Simulation summary

Crystal	Space group	Theory	B0 [GPa]
hexagonal Mo4BS8Cl3	P-6	r²SCAN+rVV10	34
SrCoSiH	P4/nmm	DFT-r2SCAN	68
rhombohedral NiZnAl4	R-3m	DFT-PBEsol	96
orthorhombic Ni3Sb	-	DFT-PBEsol	195